DFT results

Formula; Symmetry; Method; Theoretical polarization switching field [MV/cm]
Ge5 I2 Te4; Cm; a switching path; 0.5